## titanium carbide (TiC) in #225, Be diffusing by the vacancy mechanism, at a Ti lattice site with a paired Ti vacancy, rich limits bounded by the pure elements or by spontaneously forming vacancies, no competing compounds included
DFT-r2SCAN results
remark: this method missed its lab check; a lower path may be missing; may be too low, as another hop didn't converge; diffusion in real samples may be far faster
Q with thermal equilibrium vacancies (Ti-rich limit): 8.63 eV
Q with thermal equilibrium vacancies (C-rich limit): 7.83 eV

## NiAl in Pm-3m, K migration by the vacancy mechanism, on Ni's site, paired with a vacancy of Ni, rich limits set by the pure elements or spontaneous vacancies, ignoring other compounds
RPBE on r2SCAN geometries results
remark: the same calculation in r2SCAN missed its lab check; may not be converged with the cell's size; an upper bound; diffusion in real samples may be far faster
Q with thermal equilibrium vacancies (Ni-rich limit): 3.24 eV
Q with thermal equilibrium vacancies (Al-rich limit): 2.20 eV

## diniobium nitride (Nb2N) in #162, Ga diffusing by the vacancy mechanism, at a Nb lattice site with a paired Nb vacancy, rich limits bounded by the pure elements or by spontaneously forming vacancies, no competing compounds included
DFT-r2SCAN results
remark: this method missed its lab check; diffusion in real samples may be far faster
Q with thermal equilibrium vacancies (Nb-rich limit): 5.66 eV
Q with thermal equilibrium vacancies (N-rich limit): 4.08 eV

## zirconium diboride (ZrB2) in #191, Sb diffusing by the vacancy mechanism, at a Zr lattice site with a paired Zr vacancy, rich limits bounded by the pure elements or by spontaneously forming vacancies, no competing compounds included
PBEsol on r2SCAN geometries results
remark: the same calculation in r2SCAN missed its lab check; may not be converged with the cell's size; an upper bound; diffusion in real samples may be far faster
Q with thermal equilibrium vacancies (Zr-rich limit): 10.15 eV
Q with thermal equilibrium vacancies (B-rich limit): 6.91 eV

## zirconium carbide (ZrC) in #225, Y diffusing by the vacancy mechanism, at a Zr lattice site with a paired Zr vacancy, rich limits bounded by the pure elements or by spontaneously forming vacancies, no competing compounds included
optB86b-vdW on r2SCAN geometries results
remark: the same calculation in r2SCAN missed its lab check; a lower path may be missing; diffusion in real samples may be far faster
Q with thermal equilibrium vacancies (Zr-rich limit): 11.85 eV
Q with thermal equilibrium vacancies (C-rich limit): 10.67 eV

## divanadium nitride (V2N) in #162, Na diffusing by the vacancy mechanism, at a V lattice site with a paired V vacancy, rich limits bounded by the pure elements or by spontaneously forming vacancies, no competing compounds included
DFT-r2SCAN results
remark: this method missed its lab check; diffusion in real samples may be far faster
Q with thermal equilibrium vacancies (V-rich limit): 5.10 eV
Q with thermal equilibrium vacancies (N-rich limit): 3.45 eV

## titanium disilicide (TiSi2) in #70, Os diffusing by the vacancy mechanism, substitutional on the Ti site, paired with a Ti vacancy, a < b < c setting, chemical potentials limited by the elemental phases or spontaneous vacancy formation, competing compounds neglected
DFT-r2SCAN results
remark: this method missed its lab check; diffusion in real samples may be far faster
Q with thermal equilibrium vacancies (Ti-rich limit): 8.25 eV
Q with thermal equilibrium vacancies (Si-rich limit): 6.66 eV

## gold (Au) in #225, Os diffusing by the vacancy mechanism, substitutional on the Au site, paired with V_Au
optB86b-vdW on r2SCAN geometries results
remark: the same calculation in r2SCAN missed its lab check on differences between solutes; a moment differs between the k-meshes
diffusion activation energy at the equilibrium vacancy concentration: 2.23 eV
Q at fixed vacancy concentration: 1.62 eV